Calculated properties

## MgAl6Si3C6O4 (C2, monoclinic)
r2SCAN meta-GGA results
formation enthalpy: -1.19 eV per atom